Calculated properties

[EAM (force field)] Cu3Al2 (R-3m), (10-11) surface, 4.7 Å film: surface energy per unit area = 1.32 J m-2
[r²SCAN+SOC] Hf4IrZn3 (Pmmm), neutral Hf monovacancy (V_Hf) (next to 8 Zn), supercell size: 32 atoms, reference: pure elements (remark: doubtful: it includes the strain energy of another functional's geometry): E_f = 1.33 eV
[MACE-MPA-0 (machine-learned potential)] V5RuFe4 (P4/mmm): lowest optical phonon frequency at Γ (imaginary shown as negative) = 63.40 cm⁻¹
[HISS] L12 CrPt3, Bi-on-Pt substitution (Bi_Pt), 1 of 24 replaced: average DOS within approximately ±0.4 eV of the Fermi level = 0.384 states/eV per atom, degree of spin polarisation around E_F = 3.82 %, largest atomic spin magnetic moment = 3.484 Bohr magnetons
[r2SCAN] Zr3PtCu2Al3 (P-62m), (10-10)-oriented surface, 22.7 Å thin film: avg. NN distance r_NN = 2.590 Å, vertical distance between the film's topmost and bottommost nuclei = 21.55 Å, minimum nearest-neighbour distance = 2.466 Å
[HSE06] ordered Cs1.5K0.5AgSb (Pm): calculated largest E_g near the Fermi energy = 1.625 eV, calculated highest occupied to lowest unoccupied eigenvalue gap = 1.625 eV
[PET-OMat-S (machine-learned potential)] Mg4Zr4PdAu3In4 (P-43m): heat of formation = -0.37 eV per atom
[r²SCAN+rVV10] ScCoCuSn (F-43m), Fe-on-Cu substitution (Fe_Cu), 1 of 8 replaced: average DOS within approximately ±0.4 eV of the Fermi level = 0.635 states/eV per atom
[r2SCAN] IrSnSe (P21/c): unit-cell edge length a = 6.439 Å, lattice constant b = 6.377 Å, c-axis lattice parameter = 6.472 Å
[PBEsol] Cd6HgS4Se3 (R3m), In substituting for Cd (site 4 of 6), 1 in 18: substitutional energy = 0.61 eV
[PBEsol] Sc5ZrRh6 (Cmmm): average DOS within approximately ±0.4 eV of the Fermi level = 0.515 states/eV per atom, Hill-averaged shear modulus G_H = 54.43 GPa, Young's modulus (Voigt–Reuss–Hill average) = 146.2 GPa, Poisson's ratio (Hill) = 0.343, isotropic aggregate V_P = 5.382 km/s, v_t (polycrystal) = 2.629 km/s
[PET-OMat-S (machine-learned potential)] TiMo3S4Se4 (P3m1), neutral S monovacancy (V_S) (site 1 of 4), supercell size: 36 atoms, reference: pure elements (remark: doubtful: it includes the strain energy of another functional's geometry): E_f = 3.01 eV
[r²SCAN+D3(BJ)] ordered Zr0.5Ti0.5SeTe (P3m1), neutral Te monovacancy (V_Te) (next to 3 Zr), cell size N_atoms = 24: mean outward displacement of first-shell atoms from the defect site = 0.012 Å, maximum change in position of a host atom = 0.028 Å
[PBEsol] Zr3Pt2PdZn3 (P31m), neutral N in an interstitial position (N_i), cell size N_atoms = 27: average DOS within approximately ±0.4 eV of the Fermi level = 0.582 states/eV per atom
[r2SCAN] MoPt2-type WPt2, Zr-on-W substitution (Zr_W), 1 of 9 replaced: substitutional energy = -2.20 eV
[PBEsol+DMFT] CdMn2Br6 (P-31m), two-dimensional (2D) nanosheet, layer count 2: max. long-lived d moment (PM state) = 4.870 Bohr magnetons, largest equal-time local magnetic moment of any d shell = 4.883 Bohr magnetons
[r2SCAN] RbK2Bi (P-6m2), (11-20)-oriented surface, 9.3 Å thin film: avg. NN distance r_NN = 3.571 Å, vertical distance between the film's topmost and bottommost nuclei = 6.871 Å, minimum nearest-neighbour distance = 3.432 Å
[HSE06] ordered In0.25Al0.75N (R3m), (11-20)-oriented surface, 8.0 Å thin film: calculated minimum direct energy gap = 2.399 eV
[r2SCAN] ZrV2Ga4 (I4/mmm), (101) surface, 4.0 Å film: work function = 4.66 eV
[PET-OMAD-S (machine-learned potential)] CaTaIr (P4/nmm), (101)-oriented surface, 11.2 Å thin film: surface energy per unit area = 1.53 J m-2
[HSE06] BeZnTe2 (P3m1), neutral Te on the Zn site (Te_Zn), supercell size: 36 atoms, reference: pure elements: E_f = 3.45 eV
[PBEsol] Ni5SbGe2S8 (P1), close pair: average DOS within approximately ±0.4 eV of the Fermi level = 0.625 states/eV per atom
[HISS] Ti3Ga (Pm-3m), (111) surface, 6.9 Å film: average DOS within approximately ±0.2 eV of the Fermi level = 1.006 states/eV per atom
[SOGGA] B1 LuSe: average DOS within approximately ±0.4 eV of the Fermi level = 0.420 states/eV per atom